Computed values

Compound & System & Theory & Remark & Result \\
\hline
B1-phase GaN with Y occupying 25% of cation sites & fully relaxed, single Ga₃₆Y₁₂N₄₈ SQS & r2SCAN+rVV10 & - & average effective coordination number of Ga 4.7; d_mean(Ga), bond length 2.071 Å; average effective coordination number of Y 5.7; d_mean(Y), bond length 2.347 Å; average effective coordination number of N 4.5; d_mean(N), bond length 2.113 Å \\
interstitial B at the RhAl(110)/O-terminated α-quartz SiO₂(0001) interface & 1 solute per 1.25 nm², 10:6 surface unit cell match, twist angle 0°, SiO₂ strain 0.9% and -1.1% & GGA-PBEsol & not checked against measurements; an idealized interface, with no sites tried inside the SiO2; the partner has distorted; a lower structure may exist & segregation energy at the most stable site, relative to an interstitial site in bulk RhAl (negative = favourable) -4.70 eV \\
Co_W defect in a free-standing 2H-WSe₂ monolayer & - & HSE06 hybrid DFT & a hybrid suits the metal reservoir poorly; a lower bound, as the guest's own compounds aren't counted; not checked against measurements & E^f[D^0] at the W-rich limit, with hcp Co as the Co reservoir 3.48 eV; E^f[D^0] at the Se-rich limit, with hcp Co as the Co reservoir 1.54 eV \\
reactant-side complex on the gas-phase pathway from WCl₅ + cyclo[CH₂SiH₂CH₂SiH₂] to W(CH₂SiH₂CH₂SiH₂Cl)Cl₄ & doublet; second reactant: a molecular model of a carbosilane ring of two Si; surface modeled: a low-k organosilicate & r2SCAN-D4//ωB97X-D3(BJ) & not checked against measurements; strong spin-orbit coupling is left out & enthalpy relative to the separated reactants at 298 K -32.5 kJ mol⁻¹ \\
OH-terminated a-MoO₃ (4.1 OH/nm²) as a model for molybdenum native oxide & reaction [C6H5N]H* + MoO2Cl2 → [C6H5N]MoO2Cl* + HCl at a full inhibitor layer of aniline (bound by aniline + OH* → C6H6N* + H2O; 2.7 per nm²), less one molecule per cell,, 1.46 nm² periodic slab model & rev-vdW-DF2//r2SCAN+rVV10 & not checked against measurements; one patch of a glass that a learned potential made & reaction energy from the separated reactants to the adsorbed products 0.31 eV; reaction energy to the fully separated products, referenced to the separated reactants 0.59 eV \\
the reactant complex of the gas-phase protolysis RhCl3 + HCOOH → Rh(HCOO)Cl2 + HCl & singlet & ωB97M-V//ωB97X-D3(BJ) & not checked against measurements; a ground state's spin is unsure & enthalpy relative to the separated reactants at 298 K -114.4 kJ mol⁻¹ \\
monoclinic HfO₂ & complex formed by a N dopant on an O site and an Al dopant on a Hf site, charge state +2, 3-fold coordinated O site, C1 symmetry & r2SCAN meta-GGA & - & ⟨d(N–O)⟩ over 2 O neighbors of the defect N 1.447 Å; net integrated spin magnetization 0 μB \\
an O vacancy in amorphous Ga-Zn oxide (Ga:Zn = 5:1) & Fermi level at the conduction band minimum, against ½O2 & HSE06 hybrid DFT & a learned potential made the glass; not checked against measurements & inter-sample standard deviation of the lowest formation energy plus the long-range migration barrier, charge state +2 0.25 eV \\
dissociation of adsorbed CH₃NC(CH₃)NC into adsorbed CH₂NC(CH₃)NC and H on Rh(111) & - & rev-vdW-DF2 & not checked against measurements & reaction energy with each species adsorbed separately -0.20 eV \\
amorphous gallium-zinc oxide (1:5 Ga:Zn) & Zn atom (neighbours O at 1.90, 1.98, 1.99 and 2.09 Å; nearest metal Zn at 2.66 Å; 2.4 Å from the defect) at interstitial H (charge 0; as H on metal; nearest metals Zn at 1.7 Å, Zn at 1.8 Å, Zn at 2.4 Å, Zn at 2.7 Å and Zn at 3.4 Å) & HSE06 on r2SCAN geometries & a learned potential made the glass; the structure isn't a minimum in HSE06; this form is never the stable one in HSE06 & atomic s spin population ρ_s in the PAW sphere -0.004 electrons; α minus β p-electron population in the atom's PAW sphere -0.005 electrons; on-site d spin population (PAW sphere) 0.000 electrons \\
InGaZnO₄ (amorphous) & O atom (bonded to 1 In, 1 Ga and 3 Zn; 3.21 Å from the defect) at an O vacancy holding two H (charge +2; as one H on metal and a hydroxyl; the missing O was bonded to 1 Ga and 3 Zn; nearest metals Zn at 1.8 Å, Zn at 1.9 Å, Zn at 2.7 Å, Ga at 3.1 Å and In at 3.4 Å) & r2SCAN meta-GGA & such values missed their lab check; a learned potential made the glass & ¹⁷O quadrupole coupling constant (C_Q) -2.82 MHz; EFG asymmetry parameter η 0.81 \\
amorphous indium gallium zinc oxide with an atomic ratio of In:Ga:Zn = 1:1:4 & Ga atom (with a share of the trapped electrons; neighbours O at 1.84, 1.92 and 1.95 Å; nearest metal Zn at 2.35 Å; 2.82 Å from the defect) at interstitial H (charge -1; as a hydroxyl; nearest metals Zn at 2.3 Å, In at 2.6 Å, Ga at 2.7 Å, In at 2.8 Å and Ga at 2.8 Å) & r2SCAN meta-GGA & not checked against measurements; a learned potential made the glass; it may ionize in a larger cell; metals trap two of the electrons, and in HSE06 such forms are almost never as stable as charge +1; without the cell's charged background, about 0.2 eV higher per unit of positive charge; with the core hole its sign may differ & ΔE_B(Ga 1s, initial state) with respect to the pristine-film Ga average -0.06 eV; defect-induced initial-state shift in the Ga 1s binding energy of the same atom -0.24 eV \\
one extra Mo atom in phosphosilicate glass whose P:Si atomic ratio is 1:8 & mean over the most stable site of each cell & r2SCAN+rVV10 on r2SCAN geometries & not checked against measurements; the glass is a bond-switching model & (+3/+2) thermodynamic transition level above the valence band edge 0.66 eV; (+2/+1) thermodynamic transition level above the valence band edge 2.19 eV; (+1/0) thermodynamic transition level above the valence band edge 2.35 eV \\
inward diffusion of O at the Co/Si-terminated CoSi(100) surface & 1.3 O atoms/nm², from its most stable site up to 2.15 Å deep to that 2.15 to 4.3 Å deep & r2SCAN+rVV10 + harmonic transition-state theory on rescaled rev-vdW-DF2 geometries and vibrations & not checked against measurements; the slab may have a lower magnetic state; a lower route may have been missed & lg(k/s⁻¹) at 200 °C -4.0; lg(k/s⁻¹) at 300 °C -1.0; lg(k/s⁻¹) at 400 °C 1.1 \\
single gas-phase pair of neutral Ne and Al atoms & head-on impact, CM-frame energies, lowest electronic state obtained & scalar-relativistic r2SCAN & not checked against measurements & apsis of the collision at 1000 eV 0.3343 Å; apsis of the collision at 3000 eV 0.2021 Å \\
reaction SiN(CH3)2* → N(CH3)2* + Si* on Si/Ti-terminated C54-TiSi2(131) (axes a < b < c) & - & rev-vdW-DF2 & - & N–Si distance in the transition state, breaking bond 2.57 Å; imaginary frequency of the transition state (magnitude, rigid slab) 131 cm^-1; q_Bader(ads) at the TS -0.41 e; ZPE difference between transition state and initial state -0.05 eV \\